First-principles data

NiRu₆Al [P4/mmm] by r²SCAN -> bulk modulus B0 283 GPa